Calculated properties

Formula; Space group; Theory; Wavelength at the reflectance minimum [nm]; dip reflectivity R_dip [%]
trigonal Ba2SrIn2; P-3m1; DFT-r2SCAN; 600; 53